r2SCAN predicts that Hf substituting for Nb in VTaNbC3 (space group P3m1) (1 in 4) has a lattice parameter a of 3.122 Å, a unit-cell parameter c of 7.524 Å, an average distance from the impurity site to the 6 nearest atoms of 2.253 Å and a relative change in mean atomic volume of 0.915 %.

PBE gives boron subphosphide (B6P) (space group R-3m, #166) a lattice parameter a of 5.993 Å and a unit-cell parameter c of 11.85 Å. As measured, it has a = 5.984, c = 11.85 Å (rhombohedral, hexagonal axes).

PBEsol gives a phosphorus atom occupying a carbon lattice site (P_C) in Ti2CO (space group R-3m, #166) (site fraction 1/7) a lattice parameter a of 3.056 Å, a unit-cell parameter c of 15.12 Å, an average distance from the impurity site to the 6 nearest atoms of 2.301 Å and a relative change in mean atomic volume of 4.226 %.

PBE predicts that Nb2CN (space group Imm2, #44) has a lattice parameter a of 3.008 Å, a unit cell dimension b of 5.737 Å and a unit-cell parameter c of 5.213 Å.

PBEsol predicts that Ni6CuIn5 (space group Pmm2, #25) has a lattice parameter a of 4.227 Å, a unit cell dimension b of 5.144 Å, a unit-cell parameter c of 8.897 Å, a density ρ of 8.496 g/cm^3, a mean nearest-neighbour (NN) spacing of 2.522 Å and a mean bond length at the In site for 6-fold coordination of 2.589 Å.

PBEsol gives In4GaAs2Sb3 (space group Cm, #8) a lattice parameter a of 14.67 Å, a unit cell dimension b of 4.444 Å, a unit-cell parameter c of 10.86 Å, a density ρ of 5.638 g/cm^3, a mean nearest-neighbour (NN) spacing of 2.626 Å and a conventional unit cell angle β of 119.7 deg.

PBEsol gives a nitrogen atom occupying an oxygen lattice site (N_O) in InLiO (space group P4/mmm, #123) (site fraction 1/8) a lattice parameter a of 3.010 Å, a unit-cell parameter c of 4.402 Å, an average distance from the impurity site to the 6 nearest atoms of 2.168 Å and a relative change in mean atomic volume of 0.873 %.

PBEsol gives Cd8Se5Te3 (space group Cm) a lattice parameter a of 29.80 Å, a unit cell dimension b of 4.412 Å and a unit-cell parameter c of 7.630 Å.

PBE gives TaZnB4 (space group Pmmm) a lattice parameter a of 3.069 Å, a unit cell dimension b of 3.354 Å and a unit-cell parameter c of 5.330 Å.

PBE gives a silicon atom occupying a gallium lattice site (Si_Ga) (site 2 of 3) in Ga6AsN5 (space group P31m, #157) (site fraction 1/18) a lattice parameter a of 5.842 Å, a unit-cell parameter c of 5.405 Å, an average distance from the impurity site to the 4 nearest atoms of 1.816 Å and a relative change in mean atomic volume of -0.103 %.

PBE+D3(BJ) predicts that a zinc atom occupying an indium lattice site (Zn_In) in InGaS2 (space group P63mc, #186) (site fraction 1/8) has a lattice parameter a of 3.726 Å, a unit-cell parameter c of 15.54 Å, an average distance from the impurity site to the 4 nearest atoms of 2.368 Å and a relative change in mean atomic volume of -1.779 %.

PBE predicts that La substituting for Sr in SrTiO3 (space group P4/mmm) (under +1% of biaxial strain in the (001) plane, 1 in 6) has a lattice parameter a of 3.981 Å, a unit-cell parameter c of 3.919 Å, an average distance from the impurity site to the 12 nearest atoms of 2.756 Å and a relative change in mean atomic volume of 0.043 %.